Calculated properties

Task: estimate the PBEsol result for cubic double perovskite barium gadolinium niobate.
Answer: a 8.465 Å, mass density 6.797 g/cc and average distance from each atom to its closest neighbor 2.214 Å

Task: estimate the TASK result for SnIBr2 [C2/m].
Answer: calculated minimum direct band gap 2.934 eV

Task: estimate the PBEsol result for Zr4Ir4FeCoNi2Al4 [I-42m] (+4.5% biaxial strain parallel to (001), zero out-of-plane strain) (remark: doubtful).
Answer: highest spin magnetic moment among all atomic sites 1.060 μ_B

Task: estimate the evGW@r2SCAN result for CdZrSi2O7 [C2] (uniaxially strained by -4.5% along [100], zero transverse strain).
Answer: calculated energy band gap 6.99 eV

Q: What does HSE06 give for NaCaSbCl6 [P312]?
A: The mass density is 2.549 g/cc, the average distance from each atom to its closest neighbor is 2.698 Å, the a is 6.940 Å, the c lattice constant is 6.209 Å and the mean Na-site bond distance (CN = 6) is 2.922 Å.

Task: estimate the mBJ result for PbGeSi4N8 [I-4] (applied [100]–[001] shear of +3%).
Answer: calculated minimum direct band gap 2.974 eV

Q: What does r²SCAN give for CuNiO2 [I4_122]?
A: The average volume per atom is 10.2 Å³/atom.

Q: What does LDA give for AgInSn [R3m]?
A: The D(E) averaged from about 0.2 eV below to about 0.2 eV above E_F is 0.479 states/eV per atom and the average Fermi velocity is 9.713 10⁵ m/s.